With PBE+D3(BJ), we obtain for Al2B2N3P [P3m1, no. 156] a volume of 11.3 Å³ per atom.
Calculations on a 2D sheet of TiSTe (uniaxial strain of +1.5% in the sheet plane, transverse to the shortest primitive vector) with revPBE yield a density of states within about 0.2 eV of the Fermi level of 0.295 states/eV per atom, an energy relative to the unstrained cell of 1.330 meV/atom and a uniaxial stress, positive in tension of 0.790 N/m.